Simulation summary

When HgBa2AsSb (P21/m) is calculated with HSE03 (remark: doubtful), the m_e* is 0.46 m0.
We ran PBEsol+SOC on GaYSe2 (Pm) (remark: doubtful) and found that its m_e* is 0.39 m0.